crystal; symmetry; theory; calculated VBM–CBM gap [eV]
C8H11Cl2NPtSe; P-1; HSE06 hybrid DFT; 3.81
orthorhombic WNb2Ta3; #74; r2SCAN meta-GGA; 0.00